Calculated properties

## substrate-free HfO2 film with a thickness of 8 cation layers, cut parallel to the (011) plane of the polar Pca21 crystal, polar along c, added NH2⁻/H⁺ ion pairs at 1 per 37 Å² cell, anion on the positive face and cation on the negative
r2SCAN+rVV10 results
remark: not checked against measurements; the bare film is only metastable; sensitive to the arrangement of H
IP − IP_bare (each from the bulk valence band edge and averaged over both faces): 0.32 eV